Q: What does LDA on r²SCAN+rVV10 geometries give for a freestanding (011)-oriented HfO2 thin film 8 cation layers thick, cut from the ferroelectric orthorhombic Pca2_1 phase (polar axis c, at +1.5% biaxial strain, bare) (remark: not checked against measurements)?
A: The energy of the equally strained parent crystal relative to the unstrained bulk monoclinic (P21/c) phase is 84.8 meV per cation.

Task: estimate the PBEsol on r²SCAN+rVV10 geometries result for a freestanding (111)-oriented ZrO2 thin film 5 cation layers thick, cut from the ferroelectric orthorhombic Pca2_1 phase (polar axis c, at -3% biaxial strain, bare, faces named by its polarization as cut) (remark: not checked against measurements).
Answer: energy of the equally strained parent crystal relative to the unstrained bulk monoclinic (P21/c) phase 114.4 meV per cation

Task: estimate the HSE06 on r²SCAN+rVV10 geometries result for an isolated slab with 6 metal-atom layers built from bulk P42/nmc Hf0.5Zr0.5O2 in the (110) orientation (indexed on a 3.6 × 3.6 × 5.2 Å cell, Hf and Zr in alternate planes, at -3% biaxial strain, bare) (remark: not checked against measurements).
Answer: energy of the equally strained parent crystal relative to the unstrained bulk monoclinic (P21/c) phase 214.3 meV per cation